With r2SCAN, we obtain for Zr$_{3}$SiSe (Cmcm) ((001) biaxial strain, ε = +0.8%) a computed bandgap of 0.00 eV.
With evGW0@r2SCAN, we obtain for Rb2SnBr6 (I4/m) a computed bandgap of 3.82 eV.
With PBEsol, we obtain for Pt6Zn2N (P4/mmm) (on the lattice of Ni6Zn2N) a DOS within ~0.2 eV of E$_{F}$ of 0.324 states/eV per atom.
With TM, we obtain for BaCaZnTe$_{3}$ (Cmcm) a hole effective mass m$_{h}$* harmonically averaged over directions of 0.383 m₀.